{"compound": "low-density amorphous InGaZnO4 (5.53 g/cm³)", "system": "Ga atom (bonded to 5 O; 3.76 Å from the defect) at interstitial H (charge -1; as H on metal; nearest metals Zn at 1.6 Å, Zn at 1.7 Å, In at 3.2 Å, In at 3.4 Å and Zn at 3.4 Å)", "method": "r2SCAN", "remark": "such values missed their lab check; a learned potential made the glass; usually not the lowest form at this charge", "⁷¹Ga C_Q [MHz]": -16.3, "electric field gradient asymmetry parameter": 0.40}